According to HSE06, a stack of monoclinic ZrO2(010) between TiN(001) electrodes (interface 1) (remark: one small model of the interface; this method failed its lab check on electron barriers) has a ΦB,p at the metal/oxide interface of 4.64 eV.
At the r2SCAN level, a stack of orthorhombic Hf0.5Zr0.5O2 between W(001) electrodes with 6.0 more O per nm² (interface 1) (remark: one small model of the interface; the same calculation in HSE06 failed its lab check on electron barriers) shows a ΦB,p at the metal/oxide interface of 3.21 eV.
At the HSE06 level, a W(110)/amorphous HfO2/W(110) MIM structure (interface 2) (remark: one small model of the interface; this method failed its lab check on electron barriers) shows a ΦB,p at the metal/oxide interface of 4.07 eV.
According to r2SCAN, a stack of monoclinic HfO2(010) between Pt(111) electrodes (interface 2) (remark: one small model of the interface; the same calculation in HSE06 failed its lab check on electron barriers) has a ΦB,p at the metal/oxide interface of 2.47 eV.
According to LAK, an O-enriched TiN(001)/a-HfO2/TiN(001) stack (+5.2 O/nm²) (interface 2) (remark: one small model of the interface; the same calculation in HSE06 failed its lab check on electron barriers) has a ΦB,p at the metal/oxide interface of 1.92 eV.
At the LAK level, a stack of amorphous Al2O3 between Ru(0001) electrodes (interface 1) (remark: one small model of the interface; the same calculation in HSE06 failed its lab check on electron barriers) shows a ΦB,p at the metal/oxide interface of 2.43 eV.
According to LAK, a stack of monoclinic HfO2(001) between TaN(001) electrodes (interface 1) (remark: one small model of the interface; the same calculation in HSE06 failed its lab check on electron barriers) has a ΦB,p at the metal/oxide interface of 4.11 eV.
At the HSE06 level, a stack of orthorhombic Hf0.5Zr0.5O2 between TiN(111) electrodes (interface 2) (remark: one small model of the interface; run without spin; this method failed its lab check on electron barriers) shows a ΦB,p at the metal/oxide interface of 4.80 eV.